Simulation summary

| crystal | symmetry | case | theory | remark | result |
|---|---|---|---|---|---|
| Ge(100)-2×1 surface saturated with H–Ge–Ge–SH dimers, all oriented the same way within a row | - | surface S atom (bonded to Ge, and to Si of the adsorbate; 0.1 Å above the adsorbate-free surface's top heavy atom) beside the adsorbed product of the step S-H* + SiH3(NiPr2) → S-SiH3* + HNiPr2, coverage 0.78 per nm² | r2SCAN on r2SCAN+rVV10 geometries | the product may have lower forms | ground-state QTAIM charge of S -1.07 e; Bader charge on core-ionised S, counting the hole's positive charge -0.66 e |
| hexagonal La2O3 with a bare (0001) surface | - | S atom (in F4S; bonded to 4 F) of reacted SF6 (split into F4S (on La) and 2 × F (on La)), coverage 0.83 per nm² | r2SCAN on r2SCAN+rVV10 geometries | other products may be lower | ground-state QTAIM charge of S 2.57 e |
| beta-Ga2O3 | - | sulfur dopant on an oxygen site next to a sulfur dopant on an oxygen site, charge +2, on the O site with 3 Ga at 1.84 to 1.94 Å, atom: S with 1 S at 2.06 Å and 3 Ga at 2.27 to 2.60 Å, part of the defect | r2SCAN | - | S Bader charge q (ground state) -0.52 e |
| vanadium silicide (VSi2) | #180 | S at a vacancy trap on the Si sublattice, S next to 5 V and 7 Si | r2SCAN | - | q_Bader(S) -1.12 e; QTAIM atomic basin volume of S 15.5 Å3 |